Computed values

Compound, Symmetry, Case, Method, Remark, Result
interstitial In near the a-Al2O3/a-InGaZn4O7 interface, -, "4.5 Å into the amorphous Al2O3 from interface 2, bonded to 6 O at charge +3, bonded to 1 Al + 1 O at charge +1, Fermi level at the VBM of amorphous InGaZn4O7, against tetragonal In", HISS, one site in one model; a hybrid's energy for a metal is a doubtful reference; not checked against measurements, formation energy of the defect with charge q = +3 -8.21 eV; formation energy of the defect with charge q = +2 -3.91 eV; formation energy of the defect with charge q = +1 -0.73 eV
O vacancy near the interface of HfO2/SiO2 on Si(001) (model 2), -, "0.1 Å into the amorphous SiO2 from interface 3, the second interface of SiO2 with HfO2, at a site bonded to 1 Hf + 1 Si, Fermi level at the VBM of Si, against O2 molecules", HISS, one site in one model; not checked against measurements, formation energy of the defect with charge q = 0 6.10 eV
Al(CH3) on η2-CuAl(001) with mixed Al/Cu termination (cell axes ordered b < c < a), -, -, RPBE//rev-vdW-DF2, the same calculation in rev-vdW-DF2 missed its lab check, "E_form (ref. Al(s), CH4(g), H2(g)) 0.50 eV"
CH3O adsorbed on the Rh(211) surface with 1.7 preadsorbed Cp ligands per nm², -, 1.78 nm² cell, optB88-vdW//rev-vdW-DF2, the same calculation in rev-vdW-DF2 missed its lab check on clean surfaces; the search may have missed a lower arrangement of the layer, "energy of formation from CH4(g), H2O(g) and H2(g) 0.35 eV"
a-La2O3/a-SiO2 interface with a nearby oxygen vacancy, -, "0.5 Å into the amorphous La2O3 from interface 1, at a site bonded to 2 La + 1 Si, Fermi level at the VBM of amorphous La2O3, against O2 molecules", HISS, one site in one model; not checked against measurements, formation energy of the defect with charge q = 0 5.87 eV
Al3Ni2, #164, neutral aluminum vacancy defect (VAl), RPBE on r²SCAN geometries, not checked against measurements, E_f (bulk Al reference) 2.77 eV
N on O's site in amorphous In-Ga oxide (In:Ga = 1:5), -, "at an O site originally bonded to Ga at 1.84 Å, Ga at 1.85 Å, Ga at 2.14 Å, Fermi level at the conduction band minimum, against ½N2 and ½O2", HISS, "a learned potential made the glass; not checked against measurements, and a related check on crystals missed; one site in one model", formation energy at charge +1 6.09 eV; formation energy at charge -1 3.52 eV
O_i near the Al2O3/In0.5Ga0.5As(001) interface with As termination, -, "8.6 Å into the In0.5Ga0.5As from interface 1, the upper As-terminated (001) face of In0.5Ga0.5As against Al2O3, bonded to 1 As + 1 Ga at charge 0, bonded to 2 Ga + 2 In at charge -2, Fermi level at the VBM of In0.5Ga0.5As, against O2 molecules", DFT-HSE06, one site in one model; its depth differs with its charge; not checked against measurements, formation energy of the defect with charge q = -2 1.10 eV
Sc substituting for Hf near the a-HfO2/a-SiO2 interface, -, "0.0 Å into the amorphous HfO2 from interface 2, at a site bonded to 7 O, Fermi level at the VBM of amorphous HfO2, against hcp Sc and hcp Hf", DFT-r2SCAN, one site in one model; not checked against measurements, formation energy of the defect with charge q = -1 2.36 eV
Ni(CH2CHCH2)Cp adsorbed on Al-terminated NiAl(100), -, -, r²SCAN+rVV10//rev-vdW-DF2, the same calculation in rev-vdW-DF2 missed its lab check, "formation energy relative to gaseous Ni(CH2CHCH2)Cp -3.88 eV; E_form (ref. Ni(s), CH4(g), H2(g)) 7.02 eV"
OH(ads) on O-precovered Ir(211) with an O areal density of 9.1 × 10^14 cm⁻², -, 1.09 nm² cell, r²SCAN+rVV10//rev-vdW-DF2, "the same calculation in rev-vdW-DF2 missed its lab check on clean surfaces; the layer rearranges into a higher form than its reference, and a lower one may exist; the layer has a lower arrangement that the search missed; the search may have missed a lower arrangement of the layer", formation energy ΔEf with respect to gaseous H2O and H2 -0.07 eV; change in adsorption energy relative to the clean surface (positive = weaker binding) 0.75 eV
an O vacancy near the interface of amorphous HfO2 on amorphous Al2O3, -, "0.9 Å into the amorphous HfO2 from interface 1, at a site bonded to 1 Al + 2 Hf, Fermi level at the VBM of amorphous HfO2, against O2 molecules", DFT-HSE06, one site in one model; not checked against measurements, formation energy of the defect with charge q = 0 6.34 eV
amorphous indium gallium zinc oxide (In:Ga:Zn = 2:2:1 in atomic ratio) with interstitial hydrogen, -, "mean over 3 sites with 3 In around the hydroxyl's O, Fermi level at the conduction band minimum, against ½H2", DFT-HSE06, a learned potential made the glass; not checked against measurements, formation energy at charge +1 -0.76 eV
Hf(CpH)Cl2 adsorbed on Hf/N-terminated HfN(100), -, -, r²SCAN+rVV10//rev-vdW-DF2, the same calculation in rev-vdW-DF2 missed its lab check, "E_form using solid Hf and CH4, HCl and H2 gases as references -0.57 eV"
F_i in a-Ga-Zn-O (Ga:Zn = 1:2), -, "at a site where it rests at charge -1 as a fluoride ion, with F bonded to Zn at 2.05 Å, Zn at 2.05 Å, Zn at 2.09 Å, Zn at 2.44 Å, Fermi level at the conduction band minimum, against ½F2", DD-PBE0, a learned potential made the glass; not checked against measurements; one site in one model, formation energy at charge -1 -4.14 eV
atomic O adsorbed on Ru/Si-terminated CsCl-type RuSi(110) precovered with 14.4 Si per nm², -, 0.97 nm² cell, r²SCAN+rVV10//rev-vdW-DF2, the same calculation in rev-vdW-DF2 missed its lab check on clean surfaces, formation energy ΔEf with respect to gaseous H2O and H2 -1.61 eV; change in adsorption energy relative to the clean surface (positive = weaker binding) -1.31 eV
interstitial H near the a-Al2O3/a-InGaZnO4 interface, -, "5.2 Å into the amorphous Al2O3 from interface 2, bonded to 1 O at charge +1, bonded to 1 Al at charge -1, Fermi level at the VBM of amorphous InGaZnO4, against H2 molecules", DFT-r2SCAN, one site in one model; its depth differs with its charge; not checked against measurements, formation energy of the defect with charge q = -1 3.55 eV
interstitial oxygen close to the interface of o-Hf0.5Zr0.5O2(100) with amorphous SiO2, -, "0.5 Å into the amorphous SiO2 from interface 2, bonded to 1 O + 1 Zr at charge 0, bonded to 1 Hf + 1 Si + 1 Zr at charge -2, Fermi level at the VBM of orthorhombic Hf0.5Zr0.5O2, against O2 molecules", HISS, one site in one model; the defect moves or rebonds away from this site; not checked against measurements, formation energy of the defect with charge q = -1 4.27 eV
atomic H on Si-terminated tetragonal WSi2(112) with 4.8 CH3 per nm² preadsorbed, -, 1.24 nm² cell, r²SCAN+rVV10//rev-vdW-DF2, the same calculation in rev-vdW-DF2 missed its lab check on clean surfaces, "ΔE_form, H2(g) reference -0.44 eV; change in adsorption energy relative to the clean surface (positive = weaker binding) 0.25 eV"
O vacancy close to the interface between SiO2 and 4H-SiC(1-100), -, "3.1 Å into the amorphous SiO2 from interface 1, at a site bonded to 2 Si, Fermi level at the VBM of 4H-SiC, against O2 molecules", DFT-HSE06, one site in one model; not checked against measurements, formation energy of the defect with charge q = 0 5.70 eV
MoCpN adsorbed on Mo(110) precovered with 10.7 O per nm², -, 1.12 nm² cell, r²SCAN+rVV10//rev-vdW-DF2, the same calculation in rev-vdW-DF2 missed its lab check on clean surfaces; the layer has a lower arrangement that the search missed, "E_form using solid Mo and CH4, NH3 and H2 gases as references 4.60 eV"
adsorbed CH2 on the ruthenium (0001) surface already bearing 1.9 methylcyclopentadienyl groups per square nanometer, -, 1.59 nm² cell, r²SCAN+rVV10//rev-vdW-DF2, the same calculation in rev-vdW-DF2 missed its lab check on clean surfaces, formation energy ΔEf with respect to gaseous CH4 and H2 0.49 eV
"surface-bound CHCHCHCHC on (210)-oriented HfSi (silicon termination, axial lengths b < c < a)", -, -, optB88-vdW//rev-vdW-DF2, the same calculation in rev-vdW-DF2 missed its lab check, formation energy ΔEf with respect to gaseous CH4 and H2 5.02 eV
Cu(CH3CH(CH2)CH3) adsorbed on Al/Cu-terminated θ-CuAl2(101), -, -, optB88-vdW//rev-vdW-DF2, the same calculation in rev-vdW-DF2 missed its lab check; a bond is so stretched that an adsorbate may be little more than its pieces, "E_form (ref. Cu(s), CH4(g), H2(g)) 2.25 eV"
"SiH2Cl/IrSi(011) (b < a < c setting, Si-terminated) with 19.1 Ir/nm² preadsorbed", -, 1.57 nm² cell, rev-vdW-DF2, this method missed its lab check on clean surfaces; an adsorbed state may be short-lived, "energy of formation from SiH4(g), HCl(g) and H2(g) -2.58 eV; change in adsorption energy relative to the clean surface (positive = weaker binding) -0.15 eV"
SiCl on Si-terminated TaSi2(10-12) with 11.8 preadsorbed Si atoms per nm², -, 1.53 nm² cell, rev-vdW-DF2, "this method missed its lab check on clean surfaces; the surface itself rearranges; the layer rearranges into a higher form than its reference, and a lower one may exist", "energy of formation from SiH4(g), HCl(g) and H2(g) -1.34 eV; change in adsorption energy relative to the clean surface (positive = weaker binding) 0.25 eV"
interstitial O near the interface of orthorhombic Hf0.5Zr0.5O2(100) on amorphous Al2O3, -, "2.4 Å into the amorphous Al2O3 from interface 1, bonded to 4 Al at charge 0, bonded to 3 Al at charge -2, Fermi level at the VBM of orthorhombic Hf0.5Zr0.5O2, against O2 molecules", DFT-HSE06, one site in one model; not checked against measurements, formation energy of the defect with charge q = 0 0.96 eV
Ge substituting for Si near the interface of SiO2 on Si3N4, -, "0.9 Å into the amorphous SiO2 from interface 2, at a site bonded to 1 N + 3 O, Fermi level at the VBM of amorphous Si3N4, against Ge and Si", DFT-r2SCAN, one site in one model; not checked against measurements, formation energy of the defect with charge q = 0 3.35 eV; formation energy of the defect with charge q = -1 5.87 eV; formation energy of the defect with charge q = -2 8.33 eV
interstitial C near the interface of amorphous HfO2 on amorphous In3GaZn2O8, -, "0.9 Å into the amorphous In3GaZn2O8 from interface 2, bonded to 3 O at charge +4, bonded to 1 In + 2 O at charge +2, Fermi level at the VBM of amorphous In3GaZn2O8, against graphite", DFT-r2SCAN, one site in one model; includes a wider rearrangement of the stack; not converged with the cell's size; its depth differs with its charge; not checked against measurements, formation energy of the defect with charge q = +4 -4.74 eV
SiH3 adsorbed on Ni-terminated δ-Ni2Si(100) (axes b < a < c) precovered with 7.6 CH3 per nm², -, 1.05 nm² cell, rev-vdW-DF2, this method missed its lab check on clean surfaces; the search may have missed a lower arrangement of the layer, formation energy ΔEf with respect to gaseous SiH4 and H2 -0.22 eV; change in adsorption energy relative to the clean surface (positive = weaker binding) 1.65 eV
O vacancy near the interface of amorphous Al2O3 on single-layer WSe2, -, "5.8 Å into the amorphous Al2O3 from interface 1, at a site bonded to 4 Al, Fermi level at the VBM of monolayer WSe2, against O2 molecules", r²SCAN+rVV10, one site in one model; an unsure charge correction; a lower structure may be missing; not checked against measurements, formation energy of the defect with charge q = +2 3.28 eV
Al(CH3CH(CH2)CH3)Cp adsorbed on Al/Ru-terminated RuAl(110), -, -, RPBE//rev-vdW-DF2, "the same calculation in rev-vdW-DF2 missed its lab check; an adsorbate's ring lies on the surface, and has nearly left its metal; some starts fell apart, so it may be short-lived", "E_form (ref. Al(s), CH4(g), H2(g)) 8.51 eV"